* monoclinic HfO2, Sn–Li complex (Sn_Hf–Li_i), overall spin moment 1 μB when the defect charge is 0, 0 μB when it is -1, metastable arrangement when it is 0: HISS (remark: one charge is never the lowest (negative U); such barriers missed their lab check, and real ones can be far lower) classical electron capture barrier at charge 0 from the configuration coordinate diagram 0.09 eV, electron capture barrier from Marcus theory (initial charge state 0) 0.07 eV
* rhombohedral perovskite AlLaO3, N on the O site, total spin moment of 1 μB in the +4 charge state and 0 μB in the +3 charge state: HISS (remark: it has rearranged away from the named sites; such barriers missed their lab check, and real ones can be far lower) classical electron capture barrier at charge +4 from the configuration coordinate diagram 2.27 eV, electron capture barrier from Marcus theory (initial charge state +4) 1.87 eV, ΔE_b for hole capture, q = +3 (classical, from potential energy curves along the configuration coordinate) 0.06 eV, Marcus activation energy for hole capture by the defect in charge state +3 0.07 eV
* rutile O2Sn (#136), Cd on the Sn site, overall spin moment 3 μB when the defect charge is +1, 2 μB when it is 0, metastable arrangement when it is 0: hybrid DFT (HSE06) (remark: from an extrapolated curve; such barriers missed their lab check, and real ones can be far lower) classical electron capture barrier at charge +1 from the configuration coordinate diagram 0.98 eV
* zinc-blende CdTe (F-43m), vacancy of Cd, net spin 1 μB at charge -1 and 0 μB at charge -2: HISS (remark: one charge is never the lowest (negative U); such barriers missed their lab check, and real ones can be far lower) classical electron capture barrier at charge -1 from the configuration coordinate diagram 0.45 eV
* MgO (Fm-3m), Sn on Mg's site, net spin 0 μB at charge +2 and 1 μB at charge +1: DFT (r2SCAN) (remark: one charge is never the lowest (negative U); from an extrapolated curve; such barriers missed their lab check, and real ones can be far lower) classical electron capture barrier at charge +2 from the configuration coordinate diagram 0.04 eV, electron capture barrier from Marcus theory (initial charge state +2) 0.02 eV, Marcus activation energy for hole capture by the defect in charge state +1 0.87 eV
* wurtzite AlN (#186), K on the Al site, total spin moment of 0 μB in the +2 charge state and 1 μB in the +1 charge state: HISS (remark: the spin is unsure; may be a broken-symmetry spin state; such barriers missed their lab check, and real ones can be far lower) ΔE_b for hole capture, q = +1 (classical, from potential energy curves along the configuration coordinate) 0.01 eV, Marcus activation energy for hole capture by the defect in charge state +1 0.01 eV
* monoclinic O2Zr, Se on the O site, 3-fold Zr-coordinated O site, mean distance 2.09 Å, total magnetic moment 0 μB for q = +8 and 1 μB for q = +7: hybrid DFT (HSE06) (remark: it has rearranged away from the named sites; one charge is never the lowest (negative U); an unsure charge correction; such barriers missed their lab check, and real ones can be far lower) classical electron capture barrier at charge +8 from the configuration coordinate diagram 1.90 eV, electron capture barrier from Marcus theory (initial charge state +8) 0.52 eV
* corundum (Al2O3), Mn on the Al site, total spin moment of 4 μB in the 0 charge state and 5 μB in the -1 charge state: HISS (remark: the carrier changes its orbital on the way; such barriers missed their lab check, and real ones can be far lower) classical electron capture barrier at charge 0 from the configuration coordinate diagram 1.63 eV, electron capture barrier from Marcus theory (initial charge state 0) 1.64 eV, Marcus activation energy for hole capture by the defect in charge state -1 0.84 eV
* HfO4Zr (#7), Y on the Zr site, total spin moment of 1 μB in the 0 charge state and 0 μB in the -1 charge state: DFT (r2SCAN) (remark: the same atoms are lower as another defect; from an extrapolated curve; such barriers missed their lab check, and real ones can be far lower) classical electron capture barrier at charge 0 from the configuration coordinate diagram 2.11 eV
* N2OSi2 (#36), P on the Si site, total spin moment of 1 μB in the 0 charge state and 0 μB in the -1 charge state: DFT (r2SCAN) (remark: one charge is never the lowest (negative U); it has rearranged away from the named sites; one vibration describes it poorly; such barriers missed their lab check, and real ones can be far lower) classical electron capture barrier at charge 0 from the configuration coordinate diagram 0.00 eV, electron capture barrier from Marcus theory (initial charge state 0) 0.00 eV, ΔE_b for hole capture, q = -1 (classical, from potential energy curves along the configuration coordinate) 0.69 eV, Marcus activation energy for hole capture by the defect in charge state -1 0.10 eV
* beta-N4Si3, Mg–Si complex (Mg_Si–Si_N), 3-fold Si-coordinated N site, mean distance 1.73 Å, total magnetic moment 1 μB for q = 0 and 0 μB for q = -1, metastable configuration for q = -1: DFT (r2SCAN) (remark: such barriers missed their lab check, and real ones can be far lower) classical electron capture barrier at charge 0 from the configuration coordinate diagram 0.23 eV, electron capture barrier from Marcus theory (initial charge state 0) 0.18 eV, Marcus activation energy for hole capture by the defect in charge state -1 1.91 eV
* tetragonal O3SrTi (#140), Zn on the Ti site, total spin moment of 1 μB in the -1 charge state and 0 μB in the -2 charge state: hybrid DFT (HSE06) (remark: one charge is never the lowest (negative U); depends on the cell's size; may include a distortion of the host itself; such barriers missed their lab check, and real ones can be far lower) classical electron capture barrier at charge -1 from the configuration coordinate diagram 0.36 eV